Computed values

According to rev-vdW-DF2, TaBr5 adsorbed on Al-terminated Al3Ta(110) has a shortest bond from adsorbate Ta to surface Ta of 3.04 Å, a shortest Ta–Al bond length between adsorbate and surface of 3.17 Å, a shortest Br–Al bond length between adsorbate and surface of 2.46 Å and a length of the longest Ta-Br bond within the adsorbed species of 2.68 Å.